Calculated properties

When mikasaite (Fe2S3O12) is calculated with GGA-PBEsol, the calculated widest gap near the Fermi level is 0.913 eV and the calculated gap between filled and empty levels is 0.913 eV.
We ran MACE-MPA-0+D3(BJ) (machine-learned potential) on a two-dimensional (2D) nanosheet of CdCl2 in R-3m (5 ML) and found that its cleavage energy is 0.21 J/m2.
We ran DFT-LDA on In2Rb2Br3F3 in R3m and found that its volume is 24.9 Å³/atom.
As measured, GeO2 (P3221) has a band gap of 6.6 eV (hexagonal, quartz type). When alpha-quartz GeO2 in P3221 is calculated with PBE0, the calculated band gap is 6.17 eV.
We ran GGA-PBE on Zr2PbSrO6 in P4mm and found that its volume is 14.8 Å³/atom.
When an iron-for-ruthenium substitution (Fe_{Ru}) in marcasite-type RuSb2 (-2.4% equibiaxial strain parallel to (001), Fe doping level 12.5%) is calculated with GGA-PBE, the lattice constant a is 5.874 Å, the lattice constant b is 6.581 Å, the lattice constant c is 3.274 Å, the mean distance from the doped site to its 6 nearest neighbours is 2.567 Å and the change in volume per atom is 0.063 %.
When Ta2BaO6 in Pbam is calculated with DFT-LDA (remark: doubtful: it includes the strain energy of another functional's geometry), the formation energy is -3.36 eV/atom.
We ran GGA-PBE on the (010) surface of Ga2AlNAs2 in Imm2 (3.8 Å film) and found that its surface energy is 0.38 J/m2.
When Ni2CoFe3 in Pmmm is calculated with r²SCAN, the density of states within about 0.4 eV of the Fermi level is 0.785 states/eV per atom, the spin polarisation near the Fermi level is -65.12 % and the largest spin moment on one atom is 2.956 μB.
When a (110) film of SiO2 (about 9 Å thick) is calculated with optB88-vdW, the ionization energy is 7.96 eV.
We ran PET-OMat-S (machine-learned potential) on the (110) surface of HfTaC2 in P4/mmm (6.8 Å film) and found that its surface energy is 1.47 J/m2.
When galena (PbS) in Fm-3m is calculated with DFT-LDA, the calculated gap between filled and empty levels is 0.031 eV.
We ran DFT-LDA on Al4SbPAs2 in Pm and found that its calculated widest gap near the Fermi level is 0.667 eV and its calculated gap between filled and empty levels is 0.667 eV.
When a film, in (100) orientation, of WTa (approx. thickness 11 Å, Mo instead of the outermost Ta) is calculated with DFT-LDA, the mean distance to the nearest neighbour is 2.659 Å, the height between the outermost atoms is 9.134 Å and the distance from a replaced site to the nearest atom of the rest of the film is 2.606 Å.
When MnFeNi in I4mm is calculated with GGA-PBE (remark: not the ground state), the calculated band gap is 0.00 eV.
When the Al9Nb2Ti (100) surface in C2/m (slab thickness = 13.6 Å) is calculated with PET-OMat-S (machine-learned potential), the surface energy is 1.57 J/m2.